First-principles data

- pristine Co(0001), tetrakis(dimethylamido)hafnium adsorbed on a full inhibitor layer of acetylacetone (enol) (bound by Hacac → C5H7O2* + ½ H2; 2.7 per nm²), less one molecule per cell,, A = 1.47 nm² per cell: r2SCAN+rVV10 shortest distance from the molecule's N to the surface's Co 2.04 Å, shortest Hf–O distance between the molecule and an inhibitor (Hf in the molecule, O in the inhibitor) 2.13 Å, vertical distance of the precursor's Hf above the undisturbed layer's highest heavy atom 0.8 Å, Q_Bader(adsorbate) 0.10 e
- wurtzite CoO(0001) with 5.7 bridging OH per nm² (a model of native cobalt oxide), pyridine adsorbed, A = 1.40 nm² per cell: r2SCAN+rVV10 (remark: includes a rearrangement of the surface) shortest distance from the molecule's N to the surface's Co 2.03 Å, shortest distance from the molecule's N to the surface's H 2.39 Å, Q_Bader(adsorbate) 0.00 e